MnO4V (#65), (100) surface plane, film thickness 12.6 Å by DFT (r2SCAN) -> vacuum work function 6.59 eV
FeB-type SiTi (#62), (100) surface plane, film thickness 6.5 Å by WC -> vacuum work function 2.68 eV
CaMgSi, (010) slab, thickness ≈ 9 Å, Li substituted for the outermost Mg by DFT (PBE) -> vacuum work function 3.47 eV
BiS4Ta (#8), 2D slab, 1L by DFT (r2SCAN) -> vacuum work function 6.30 eV
Si2Ti, (001) slab, thickness ≈ 9 Å, Hf substituted for the outermost Ti by DFT (PBE) -> vacuum work function 3.58 eV
BaSi (#63), (100) surface plane, film thickness 10.1 Å by PBE+D3 -> vacuum work function 2.76 eV
ClFe2P (#99), 2D slab, 3 ML by rev-vdW-DF2 (remark: doubtful) -> vacuum work function 4.85 eV
Br2Cu (#12), 2D slab, 2 ML by PBEsol+D3(BJ) -> vacuum work function 5.77 eV